Simulation summary

PBEsol, Reuss's bound at 300 K run on TlTb (P4/mmm) finished: PBEsol Reuss bulk modulus K_R at 300 K = 58.3 GPa
r2SCAN, from the optical spectrum run on TiTeSe (P3m1) finished: intraband plasma frequency = 1.97 eV
r2SCAN+rVV10 run on Cu2CsS2 (Pnnm) finished: ΔH_f = -0.69 eV per atom
DFT-r2SCAN run on Zr3C (P63/mmc) finished: electrical resistivity of a square nanowire 8 nm wide at 300 K (r2SCAN) = 55.1 μΩ cm
r2SCAN+rVV10 run on Sr2KSbTe4 (R-3m) finished: ΔH_f = -1.19 eV per atom
DFT-HSE06 run on PdBeLiBr5 (Pm) finished: calculated band-gap energy = 2.14 eV
DFT-HSE06 run on ThZnAsN (P4/nmm) finished: ΔH_f = -1.26 eV per atom
DFT-r2SCAN run on ZrSc2N3 (P4/nmm) finished: intrinsic (phonon-limited) resistivity along the easy transport direction at 300 K = 17.76 μΩ cm, ratio of the resistivity along the least conductive direction to that along the most conductive = 1.57, phonon contribution to the resistivity at 77 K (Ziman formula, r2SCAN meta-GGA) = 1.32 μΩ cm, r2SCAN phonon-limited TCR at 300 K = 0.463 % per K, Drude relaxation time at 300 K (r2SCAN) = 10.2 fs, plasma energy ħω_p (r2SCAN) = 4.87 eV